Calculated properties

Compound & Space group & Case & Method & Remark & Result & measured \\
\hline
trigonal ordered ZnSe0.5Te0.5 & P3m1 & [0001] axis strained uniaxially by +3% & PBE+D3(BJ) & - & volume 25.7 Å³/atom & - \\
Fe7Pt & Cmmm & - & MACE-MPA-0 (machine-learned potential) & - & volume 12.5 Å³/atom & - \\
trigonal Sn4HfGe3 & P3m1 & - & DFT-PBE & - & density 5.770 g/cm³; mean distance to the nearest neighbour 2.691 Å; lattice constant a 4.414 Å; lattice constant c 14.86 Å; mean distance from the Hf site to its 4 nearest neighbours 2.793 Å & - \\
tetragonal Sr2NbRuO6 & I4/m & - & vdW-DF & - & net magnetic moment 0.10 μB/atom & - \\
hexagonal NbCo6Ge6 & P6/mmm & in the NbRh6Ge6 lattice & RPBE & - & density of states within about 0.4 eV of the Fermi level 0.983 states/eV per atom & - \\
AsNbO4 & Pna21 & +2.4% uniaxial strain along [001] & MACE-MPA-0 (machine-learned potential) & - & volume 14.6 Å³/atom & - \\
Ge2PBr & - & sheet, +2% biaxial strain in its plane & optB88-vdW & - & ionization energy 5.74 eV & - \\
3R-TaS2 & R3m & - & PET-OMAD-S (machine-learned potential) & doubtful: it includes the strain energy of another functional's geometry & formation energy -1.12 eV/atom & TaS2 (phase not stated): formation enthalpy = -354 kJ/mol (298.15 K) \\